DFT results

Calculations on the Sn-O bond-breaking step in wet etching of SnO2 (modeled by the Sn(OH)3-OSn(OH)3 cluster) by liquid water (no further explicit waters, etchant at 1 mol/L, hydrolysis) with ωB97M-V/SMD//B3LYP-D4 (remark: this method missed its lab check; the metal has fewer neighbors than in many solids, so may react far more easily than its film; the metal may hold too few waters; ωB97M-V's barriers on metals are below measured ones; forms with a further bridge, which can be much lower, were left out) yield a largest free energy barrier at 25 °C measured from the reactants or any preceding minimum of 36.4 kJ mol⁻¹ and a log10 k (Eyring, per bond, k in s⁻¹, 25 °C, pure water) of 6.4.
Calculations on the reaction P=O + H2O → P(OH)-OH of one molecule with one P=O bond in glassy phosphosilicate network of composition Si32P4O74 with 0.125 P atoms per Si (at one 1.45 Å bond picked as typical, with the attacked P bonded to O at 1.45, O at 1.55, O at 1.55 and O at 1.59 Å, and the double bond's O to 1 P, with the molecule beside it, before it reacts) with r2SCAN+rVV10 (remark: the glass is a bond-switching model) yield a Bader effective charge of the P being attacked of 3.79 e, a Bader charge of the double-bond O of -1.48 e, a net atomic charge of the molecule's O from Bader analysis of -1.27 e and a Bader charge of the transferred hydrogen of 0.64 e.
With LAK on r2SCAN geometries, we obtain for an O atom (bonded to 3 In at 2.03 to 2.13 Å) in amorphous InGaZnO4 of low density (4.75 g/cm³) (defect-free, quenched sample 2) (remark: such values missed their lab check; a learned potential made the glass) a ¹⁷O NMR quadrupolar coupling parameter C_Q of 5.50 MHz.
Calculations on a P-on-Al substitution in AlN (aluminum nitride) (charge +1, spin 1/2, about Cs symmetry, nucleus: P with 4 N at 1.75 to 1.84 Å, part of the defect and with the most spin) with r2SCAN on HSE06 geometries (remark: this charge is never the stable one) yield a Voronoi atomic spin population ρ of 0.369 electrons.
Calculations on the initial uptake of MoCl5 after the inhibitor aniline (100 Pa; a full layer wherever it stays) on bare Mo(110) versus bare amorphous Al2O3 (p_precursor = 10 Pa) with transition-state theory on rev-vdW-DF2//r2SCAN+rVV10 (no better than guessing on published processes) (remark: this method missed its lab check on sticking probabilities; first steps on ideal surfaces, not a film's selectivity; one patch of a glass that a learned potential made; the limits are for a further step that takes 1 s or no time; this approach missed its lab check on selectivity; uptake on bare Al2O3 may be too high) yield a lower limit of log10 of the uptake rate on Mo(110) over that on bare Al2O3 (250 °C) of -2.9, a lower limit of log10 of the uptake rate on Mo(110) over that on bare Al2O3 (550 °C) of -3.6, a upper limit of log10 of the uptake rate on Mo(110) over that on bare Al2O3 (250 °C) of 0.0 and a upper limit of log10 of the uptake rate on Mo(110) over that on bare Al2O3 (550 °C) of -2.5.
With HISS, we obtain for a Re-on-Hf substitution in baddeleyite-type hafnium oxide (total magnetic moment 2 μB for q = +1 and 3 μB for q = 0) a total mass-weighted distortion ΔQ (+1/0) of 4.16 amu^½ Å and a maximum ionic displacement between the +1 and 0 charge states of 0.40 Å.
With r2SCAN + transition-state theory with a kT/h prefactor, we obtain for a threefold-coordinated Si atom with one dangling bond and three O neighbours, near the interface between SiO2 and Si0.5Ge0.5(001) strained to the Si lattice (3.6 Å into the amorphous SiO2 from interface 2, total charge 0, reaction: Si• + HF → Si-F + H) (remark: one path at one site in one model; the released atom ends up bonded, not free; more than one step, with one saddle converged; not checked against measurements) a log10(k_f/s⁻¹) with zero-point energy correction at 125 °C of 2.6 and a log10(k_f/s⁻¹) with zero-point energy correction at 400 °C of 7.0.
With r2SCAN+rVV10//rev-vdW-DF2, we obtain for SiI3N(CH3)2 surface species on an MoSi2(112) slab (tetragonal, Si-terminated) (remark: the same calculation in rev-vdW-DF2 missed its lab check on binding energies) a ΔG_ads (harmonic approximation, 200 °C, 10 Pa) of 0.33 eV, a ΔG_ads (harmonic approximation, 300 °C, 10 Pa) of 0.64 eV and a ΔG_ads (harmonic approximation, 400 °C, 10 Pa) of 0.95 eV.
With r2SCAN+rVV10, we obtain for one Kr atom in hydrogenated amorphous silicon carbonitride (SiCN:H) with 21% H (modelled as Si46N32C26H28) (at one cell's bottleneck, in a ring of 6 Si, 3 C and 3 N atoms, centred 1.18 Å from the nearest atom of the undisturbed glass, closest contact Kr to H 2.02 Å, at the transition state) (remark: the glass is a bond-switching model) an ω_harm of the guest (highest mode, fixed host) of 230 cm-1 and a harmonic wavenumber ν̃ of the 2nd highest guest mode in a rigid glass matrix of 200 cm-1.
Calculations on CaCu4In (F-43m, cubic) (monocrystalline with (001) top facet, current flow in the plane of that facet and normal to [110], zero surface specularity) with r2SCAN + a Boltzmann size-effect model (remark: not checked against measurements; its bulk resistivity comes from a calculation that missed its lab check) yield a line resistivity at 295 K (5 nm CD, aspect ratio 1) of 37.2 micro-ohm cm, a line resistivity at 295 K (10 nm CD, aspect ratio 1) of 25.6 micro-ohm cm and a line resistivity at 295 K (20 nm CD, aspect ratio 1) of 19.8 micro-ohm cm.
Calculations on the coherent twin boundary with (111) as the twin plane in Ge (germanium) (Fd-3m, cubic) (2% biaxial tensile strain in the plane) with r2SCAN yield an expansion normal to the fault plane of 0.017 Å.
Calculations on the sixth transition state in the aqueous cleavage of the Si-N bond of Si(NH2)2F-N(SiH3)2 (a cluster model of silicon nitride) by water (helped by H3PO4) (3 further explicit waters, etchant at 1 mol/L, associative path; at this point: H transfer) with B3LYP-D4/C-PCM yield a Si-N bond distance (bond to the leaving group) of 1.903 Å and an unsigned wavenumber of the imaginary mode of 994 cm-1.
Calculations on perovskite-type SrHfO3 in which gallium replaces 1 of the hafnium atoms and fluorine replaces 1 of the oxygen atoms in 8 formula units (lowest-energy configuration found, zero stress, space group P1, pseudocubic axes with a ≤ b ≤ c) with PBEsol on r2SCAN+rVV10 geometries (remark: not checked against measurements) yield an average gallium Born charge along a of 3.86 e, an average Born effective charge of Ga along the b axis of 3.90 e, an average dynamical effective charge of gallium in the c direction of 3.23 e, an average oxygen Born charge along a of -2.70 e, an average Born effective charge of O along the b axis of -2.70 e and an average dynamical effective charge of oxygen in the c direction of -2.59 e.
With r2SCAN, we obtain for a freestanding (111) thin film (t = 1.23 nm) of CoSi2 (cobalt disilicide) (Fm-3m, cubic) (12 atomic planes, both surfaces ending in Si 0.77 Å above the adjacent Co plane as cut, ordered H overlayer adsorbed on the upper surface at 8.2 atoms nm⁻², current in the [10-1] direction at 300 K, from atomic-sphere projections) a G_ads/G_total (ballistic, adsorbed H) of 0.3 %, a fraction of the ballistic conductance carried by layer 1 from the top (Si) of 2.5 %, a fraction of the ballistic conductance carried by layer 2 from the top (Co) of 13.0 %, a fraction of the ballistic conductance carried by layer 3 from the top (Si) of 1.7 %, a fraction of the ballistic conductance carried by layer 4 from the top (Si) of 1.6 % and a fraction of the ballistic conductance carried by layer 5 from the top (Co) of 15.9 %.
Calculations on polar orthorhombic ZrO2 with Ce substituting for 6.25% of the cations ((001) layer, +1% biaxial strain, one quasi-random Zr30Ce2O64 structure, lowest polarization-inversion path found with no constraint on the path, 32 formula units) with r2SCAN+rVV10 (remark: not checked against measurements) yield a ΔE_sw (switching barrier) of 32.4 meV per formula unit.
With RPBE//rev-vdW-DF2, we obtain for dissociation of adsorbed CH into C* and H* on Ir(211) an E_a from the adsorbed reactant of 0.99 eV.
With CCSD(T)//ωB97X-D3(BJ), we obtain for dissociative electron ionisation of an isolated SbO2Br molecule into SbO2⁺, atomic bromine and 2 outgoing electrons (remark: not checked against measurements; a ground state's spin is unsure) a thermochemical threshold E_th(0 K) of 12.39 eV.
Calculations on an isolated pair of neutral Co and Cu atoms (lowest electronic state found, classical scattering by the repulsive part of the potential, by centre-of-mass energy) with scalar-relativistic PBE0 (remark: not checked against measurements) yield a diffusion cross section at 100 eV of 3.31 Å², a diffusion cross section at 300 eV of 2.06 Å², a diffusion cross section at 1000 eV of 1.08 Å² and a diffusion cross section at 3000 eV of 0.572 Å².
With ωB97M-V//ωB97X-D3(BJ), we obtain for the gas-phase dissociation In(NHMe)3⁻ → In(NHMe)2⁻ + NHMe (remark: not checked against measurements) a fragmentation energy at 0 K of 1.32 eV.
Calculations on Zr on B's site in BN (F-43m) (charge +1, no free-carrier scattering, 1e20 defects/cm³) with r2SCAN + T-matrix and Boltzmann transport (remark: this method missed its lab check on dopants that give free carriers; the defect's scattering is probably a little low) yield a defect contribution to the mean phonon scattering rate at 3 THz of 8.0 ns⁻¹, a defect contribution to the mean phonon scattering rate at 4 THz of 210 ns⁻¹, a defect contribution to the mean phonon scattering rate at 6 THz of 130 ns⁻¹, a defect contribution to the mean phonon scattering rate at 8 THz of 73 ns⁻¹, a defect contribution to the mean phonon scattering rate at 12 THz of 110 ns⁻¹ and a defect contribution to the mean phonon scattering rate at 16 THz of 130 ns⁻¹.
Calculations on an O atom (neighbours Zn at 1.88 Å (which has 4 O), Zn at 2.07 Å (5 O), Zn at 2.14 Å (4 O), In at 2.22 Å (5 O)) in a-InZnO (In:Zn = 1:3) (quenched structure 1, no defects, broadening of 1 eV, energy axis shifted so the ZnO peak matches experiment) with LAK with a full core hole on r2SCAN geometries (remark: such values missed their lab check; a learned potential made the glass) yield an O K-edge onset energy (σ = 0.25 Mb) of 531.21 eV, an O K-edge XAS intensity-weighted average energy (IWAE, 528–548 eV) of 538.32 eV, an energy of the 1st of 3 peaks in the oxygen K-edge X-ray absorption spectrum of 533.4 eV, a position of the 2nd of 3 oxygen K-edge absorption peaks of 536.1 eV and an O K-edge XAS peak energy E_peak (3rd of 3) of 541.0 eV.
With RPBE on rescaled rev-vdW-DF2 geometries, we obtain for Si in place of one Co atom in the top plane of the ferromagnetic Co(0001) surface (remark: the same calculation in rev-vdW-DF2 missed its lab check on pure metals) a Si_Co defect formation energy (μ_Si from solid Si, μ_Co from ferromagnetic bulk Co) of -1.29 eV and an E_segr from a like site at 4.0 Å depth to this site (negative if exothermic) of -0.45 eV.
With HSE06-D3(BJ)//r2SCAN+rVV10 with a CCSD(T) cluster correction, we obtain for the etch step (*NH)SiF3 + H2O(g) → *NH2 + SiF3(OH)(g) (H2O breaking the last Si-N back bond) on α-cristobalite SiO2(101) surface with 4.9 single silanols/nm² (in-plane cell area of 1.63 nm²) (remark: not checked against measurements) a ΔE_ads prior to reaction (< 0 when bound) of -0.77 eV, an energy of reaction for infinitely separated reactants and products of -0.09 eV and a relative energy of the adsorbed product state (separated reactants = 0) of -1.03 eV.
Calculations on NH2 on θ-TaN(0001), clean Ta-terminated slab (coverage 1.12 × 10¹⁴ cm⁻², molecular state) with RPBE (remark: the surface is metastable, as it has a lower form; at best metastable, as a reacted form is lower in r2SCAN+rVV10) yield a minimum N-Ta distance between adsorbate N and surface Ta of 2.18 Å.